DFT results

Task: estimate the DFT-HSE06 result for BaHgSb2 (#129) (remark: doubtful).
Answer: density of states within about 0.2 eV of the Fermi level 0.149 states/eV per atom

Task: estimate the LAK result for Sn2SiPTe2 (#115) (constrained to the Ti2SiPTe2 lattice).
Answer: density of states within about 0.2 eV of the Fermi level 0.400 states/eV per atom

Task: estimate the TM result for gamma''-NbNi3 (I4/mmm).
Answer: density of states within about 0.2 eV of the Fermi level 0.413 states/eV per atom and mean Fermi velocity 4.050 10⁵ m/s

Q: What does DFT-r2SCAN give for HgPbMn2Te4 (#12) (constrained to the HgPbZn2Te4 lattice)?
A: The density of states within about 0.2 eV of the Fermi level is 0.401 states/eV per atom, the spin polarisation near the Fermi level is 39.73 % and the largest spin moment on one atom is 4.271 μB.

Task: estimate the r2SCAN+rVV10 result for SrNiSn2Ge (I4mm).
Answer: density of states within about 0.2 eV of the Fermi level 0.287 states/eV per atom

Task: estimate the WC result for MnNiGe4 (#123).
Answer: density of states within about 0.2 eV of the Fermi level 0.502 states/eV per atom, spin polarisation near the Fermi level -10.40 % and largest spin moment on one atom 3.063 μB

Q: What does DFT-HSE06 give for MgCoPb (#129)?
A: The density of states within about 0.2 eV of the Fermi level is 0.342 states/eV per atom, the shear modulus (Hill average) is 26.67 GPa, the Young's modulus (Hill average) is 70.91 GPa, the elastic constant C11 is 149.6 GPa, the elastic constant C12 is 32.17 GPa and the elastic constant C13 is 32.06 GPa.

Task: estimate the MS-PBEl result for Sc2Ni4AlSi3 (#115).
Answer: density of states within about 0.2 eV of the Fermi level 0.558 states/eV per atom

Task: estimate the DFT-r2SCAN result for Mg3La3Pt2Pd (P-62m) (-1% biaxial strain in the (0001) plane).
Answer: density of states within about 0.2 eV of the Fermi level 0.722 states/eV per atom, energy relative to the unstrained cell 1.109 meV/atom and mean in-plane stress, positive in tension -0.783 GPa

Q: What does DFT-r2SCAN give for hexagonal close-packed Ru (uniaxially strained by +1.5% along [11-20])?
A: The density of states within about 0.2 eV of the Fermi level is 0.791 states/eV per atom, the mean Fermi velocity is 6.617 10⁵ m/s, the energy relative to the unstrained cell is 4.629 meV/atom and the uniaxial stress, positive in tension is 7.365 GPa.

Task: estimate the rMS-RPBEl result for Y5LiIn4 (#123) (at 1 gigapascals).
Answer: density of states within about 0.2 eV of the Fermi level 0.686 states/eV per atom

Task: estimate the PBEsol+U result for CaMg6Lu (P-6m2).
Answer: density of states within about 0.2 eV of the Fermi level 0.767 states/eV per atom, shear modulus (Hill average) 15.60 GPa, Young's modulus (Hill average) 40.99 GPa, elastic constant C11 55.00 GPa, elastic constant C12 38.40 GPa and elastic constant C13 15.64 GPa

Q: What does MS0 give for CoPt7 (Fm-3m) (remark: doubtful: the cell isn't fully relaxed)?
A: The density of states within about 0.2 eV of the Fermi level is 1.366 states/eV per atom, the spin polarisation near the Fermi level is -33.91 % and the largest spin moment on one atom is 2.308 μB.

Task: estimate the HISS+SOC result for Ta4Ru (#87).
Answer: density of states within about 0.2 eV of the Fermi level 0.445 states/eV per atom

Task: estimate the DFT-r2SCAN result for rock-salt TiN (Fm-3m).
Answer: density of states within about 0.2 eV of the Fermi level 0.407 states/eV per atom and mean Fermi velocity 7.309 10⁵ m/s

Q: What does DFT-PBEsol give for BaCuZn2 (Cmcm) (+2% biaxial strain in the (100) plane) (remark: doubtful: the average over energy may be far from the value at the Fermi level itself, and can even change the other way)?
A: The density of states within about 0.2 eV of the Fermi level is 0.468 states/eV per atom.

Task: estimate the DFT-r2SCAN result for Hf2BiN (#160).
Answer: density of states within about 0.2 eV of the Fermi level 0.420 states/eV per atom and mean Fermi velocity 5.565 10⁵ m/s

Q: What does DFT-r2SCAN give for Ni3Ag2Cu2 (#12) (constrained to the Pd3Ag2Cu2 lattice)?
A: The density of states within about 0.2 eV of the Fermi level is 0.671 states/eV per atom, the spin polarisation near the Fermi level is -49.25 % and the largest spin moment on one atom is 0.721 μB.

Q: What does optB88-vdW give for HfMo2N2 (#71)?
A: The density of states within about 0.2 eV of the Fermi level is 0.473 states/eV per atom.

Q: What does DFT-HSE06 give for TiNi5Cu2 (#139)?
A: The density of states within about 0.2 eV of the Fermi level is 0.232 states/eV per atom.

Task: estimate the BEEF-vdW result for Sr2TiIrO6 (#12) (constrained to the Sr2HfIrO6 lattice).
Answer: density of states within about 0.2 eV of the Fermi level 0.487 states/eV per atom

Q: What does vdW-DF-cx give for SrPd2In (#51)?
A: The density of states within about 0.2 eV of the Fermi level is 0.400 states/eV per atom.

Q: What does DFT-PBEsol give for Mn5Te4 (#87)?
A: The density of states within about 0.2 eV of the Fermi level is 0.658 states/eV per atom, the spin polarisation near the Fermi level is 61.44 % and the largest spin moment on one atom is 2.091 μB.

Q: What does DFT-HSE06 give for In2B2NAs3 (#38)?
A: The density of states within about 0.2 eV of the Fermi level is 0.323 states/eV per atom.